- gaseous Au(PF3)⁻, singlet, anion of: (trifluorophosphine)gold: ωB97X-D3(BJ) zero-point energy 0.233 eV, lowest harmonic wavenumber 114 cm-1, highest harmonic wavenumber 808 cm-1
- gaseous CoCl(CO)3, name: tricarbonylchlorocobalt: ωB97X-D3(BJ) (remark: a ground state's spin is unsure) zero-point energy 0.656 eV, lowest harmonic wavenumber 47 cm-1, highest harmonic wavenumber 2244 cm-1
- gaseous SiH2(NHMe2), name: (dimethylamine)dihydridosilicon: ωB97X-D3(BJ) zero-point energy 3.047 eV
- gaseous InH2(NEt2)⁻, doublet, anion of: (diethylamido)dihydridoindium: ωB97X-D3(BJ) zero-point energy 4.034 eV
- gaseous InF3(thf), name: trifluoro(tetrahydrofuran)indium: ωB97X-D3(BJ) zero-point energy 3.412 eV
- gaseous HfCl3(NCO)⁺, doublet, cation of: trichloro(isocyanato)hafnium: ωB97X-D3(BJ) zero-point energy 0.414 eV, lowest harmonic wavenumber 19 cm-1, highest harmonic wavenumber 1981 cm-1
- gaseous SnH3(OMe)⁺, doublet, cation of: trihydrido(methoxo)tin: ωB97X-D3(BJ) zero-point energy 1.618 eV
- gaseous Ag(CO), name: carbonylsilver: ωB97X-D3(BJ) zero-point energy 0.152 eV
- gaseous PtF3⁻, singlet, anion of: platinum trifluoride: ωB97X-D3(BJ) zero-point energy 0.133 eV
- gaseous Ni(CO)2(NMe3)⁻, doublet, anion of: dicarbonyl(trimethylamine)nickel: ωB97X-D3(BJ) (remark: more diffuse functions might bind the anion more; the ion is at best metastable) zero-point energy 3.743 eV
- gaseous GeMe3(Me-amd), name: (N,N'-dimethylacetamidinato)trimethylgermane: ωB97X-D3(BJ) zero-point energy 6.613 eV
- gaseous MoO2F, name: fluorodioxomolybdenum: ωB97X-D3(BJ) zero-point energy 0.219 eV